Formula; Space group; Case; Theory; Remark; Result
MoO(OH)Cl2 adsorbed on Mo/Si-terminated tetragonal MoSi2(110); -; -; rev-vdW-DF2; -; O–H bond distance in the adsorbate 0.97 angstrom
bare Si(100) in the p(2×2) buckled-dimer reconstruction; -; "Si atom (in Cl2Si; bonded to 2 Cl, and to 2 Si of the surface) of the adsorbed product of the step SiCl3* → SiCl2* + Cl* (earlier: Si2Cl6 dissociates at its bond to SiCl3; SiCl3 = trichlorosilyl), adsorbed at a surface density of 0.85 × 10¹⁴ per cm²"; r²SCAN ΔSCF on r²SCAN+rVV10 geometries; "its lab check passed, but had no case like this; the product may have lower forms"; "Si 2p3/2 BE (vs. E_vac of the adsorbate-free surface, one-point calibration to experiment) 106.23 eV; Si 2p3/2 chemical shift referenced to the substrate's own Si 2p3/2 line 1.99 eV; Si 2p3/2 core-level shift excluding final-state screening, relative to the same line of the substrate 1.66 eV; screening component of the substrate-referenced silicon 2p3/2 binding-energy shift 0.33 eV"
h-BN; P63/mmc; Si on B's site, at the measured lattice, charge 0, spin 1/2, about C3v symmetry, nucleus: B with 3 N at 1.43 to 1.46 Å, 2.63 Å from the atom with the most spin, mean of 6 alike; DD-PBE0 on HSE06 geometries; -; "a_iso(¹¹B) -1.58 MHz; ¹¹B anisotropic hyperfine constant b (A∥ = a + 2b) -0.71 MHz; C_Q(¹¹B) 3.70 MHz; atomic spin population (Voronoi partitioning) 0.008 electrons"
Rh (rhodium); Fm-3m; random distribution of Mg on the Rh sublattice, c = 2.9/100 per lattice site, no phonons, direction-averaged; PBEsol + Kubo-Greenwood; -; "ρ_res 9.4 μΩ cm; residual resistivity per unit defect concentration 3.3 μΩ cm per % of sites"
amorphous Ga-Zn oxide (Ga:Zn = 1:1); -; "H atom (neighbours Ga at 1.63 Å (which has 3 O), Zn at 1.90 Å (3 O); nearest O at 2.84 and 2.92 Å) at an O vacancy holding one H (charge +1; as H on metal; the missing O was bonded to 1 Ga and 2 Zn; nearest metals Ga at 1.7 Å, Zn at 2.0 Å, Zn at 2.2 Å, Zn at 2.9 Å and Zn at 3.8 Å)"; HSE06 on r²SCAN geometries; "such values missed their lab check, which had only other elements; a learned potential made the glass"; "²H QCC (C_Q) 0.068 MHz; η (EFG) 0.33"
a-InZnO (In:Zn = 2:1); -; "O atom (bonded to 2 In and 2 Zn; 3.35 Å from the defect) at an O vacancy (charge 0; the missing O was bonded to 4 In; nearest metals In at 2.0 Å, In at 2.0 Å, In at 2.5 Å, In at 2.6 Å and In at 3.3 Å)"; HSE06 on r²SCAN geometries; "such values missed their lab check; a learned potential made the glass; it may ionize in a larger cell; includes a lasting rearrangement of the glass"; oxygen-17 quadrupolar coupling C_Q 2.44 MHz
β-gallium oxide; -; sulfur at the oxygen position (S(O)), 3-fold Ga-coordinated O site, mean distance 1.91 Å, total magnetic moment 1 μB for q = +3 and 0 μB for q = +2; HSE06 hybrid DFT; "one charge is never the lowest (negative U); such values missed their lab check"; full width at half maximum of the emission band at 0 K for electron capture at charge +3 0.53 eV
free-standing α-Al₂O₃(10-10) slab (corundum, R-3c) with 12 cation layers; -; 2 oxygen per 62 Å² of each face exchanged for 2 chlorine apiece, indices for lattice parameters 4.8, 4.8 and 13.0 Å; r²SCAN+rVV10; not checked against measurements; "mean cation Bader charge Q_B in cation layer 1 from the surface, averaged over the upper and lower faces 2.47 e; mean cation Bader charge Q_B in cation layer 2 from the surface, averaged over the upper and lower faces 2.51 e; mean cation Bader charge Q_B in cation layer 3 from the surface, averaged over the upper and lower faces 2.52 e; mean cation Bader charge Q_B in cation layer 4 from the surface, averaged over the upper and lower faces 2.52 e; mean cation Bader charge Q_B in cation layer 5 from the surface, averaged over the upper and lower faces 2.52 e; mean cation Bader charge Q_B in cation layer 6 from the surface, averaged over the upper and lower faces 2.52 e"
near-interfacial Na_i defect in an a-HfO₂/a-InGaZn₄O₇ stack; -; 1.0 Å into the amorphous InGaZn4O7 from interface 2, bonded to 6 O + 1 Zn at charge +1; r2SCAN meta-GGA; "one site in one model; shallow levels aren't counted; includes a wider rearrangement of the stack; the defect moves or rebonds away from this site"; charge state stable throughout the band gap of amorphous InGaZn₄O₇ 1 e
H-terminated diamond(111), with one H on each top C atom; -; ordered monolayer of the alkyne C6H10 (C-H* + R-C≡CH → C-CH=CHR*, R = butyl), grafting density 5.21 molecules/nm², 2 per simulation cell; optB88-vdW on rev-vdW-DF2 geometries; not checked against measurements; grafting energy per molecule from the vapour onto the ungrafted surface (favourable when negative) -1.64 eV
orthorhombic MgZnO₂ (Pmc2₁) doped with Zr at 3.12% of the Mg sites, i.e. 6.6×10²⁰ Zr per cm³; -; neutral dopants arranged periodically in an ordered alloy, fixed undoped r2SCAN cell, without spin-orbit interaction; LAK on r²SCAN geometries; not checked against measurements; calculated host E_g without dopants 2.854 eV
H/Ru(0001) (1 ML, fcc hollow); -; "surface Ru atom (bonded to 3 H and 9 Ru, and to C of the adsorbate; 0.2 Å above the adsorbate-free surface's top heavy atom) beside intact adsorbed CH3, adsorbed at a surface density of 0.99 × 10¹⁴ per cm²"; PBEsol ΔSCF on r²SCAN+rVV10 geometries; at best metastable, as a reacted form is lower; "Ru 3d5/2 core-level binding energy (CLBE, Fermi-level reference, aligned to one measured peak) 279.87 eV; Ru 3d5/2 chemical shift referenced to the substrate's own Ru 3d5/2 line -0.12 eV"